Computed values

Within DFT (LDA), the (111) surface of Ni3Si (space group Pm-3m) (8.1 Å film) (remark: doubtful: it includes the strain energy of another functional's geometry) is found to have a surface energy of 2.4 J/m².